{"formula": "a-Si3N4 with 4.3 NH2/nm² and 4.3 NH/nm²", "case": "O atom (in a molecule with no bond to the surface; bonded to H and C; accepting an H bond from N, donating an H bond to N) of intact adsorbed EtOH, adsorbed at a surface density of 0.86 × 10¹⁴ per cm²", "xc": "r2SCAN+rVV10", "remark": "one small patch, and a learned potential made the glass; the surface is metastable, as it has a lower form", "bond length O-H [Å]": 0.99, "bond length O-C [Å]": 1.42, "hydrogen-bond length from H to its acceptor (accepted from N) [Å]": 2.28, "hydrogen-bond length from H to its acceptor (donated to N) [Å]": 1.92, "height above the adsorbate-free surface's top heavy atom [Å]": -0.4}